initially bare Rh(100), after adsorbing 3.5 N per nm² (1.15 nm² cell) was studied in r2SCAN+rVV10 (remark: from a provisional projection; its electronic state is in doubt), where its mean N-Rh ICOHP for added N bonded to 4 Rh equals -3.65 eV and its mean N-Rh bond order (ICOBI) for added N bonded to 4 Rh equals 0.55.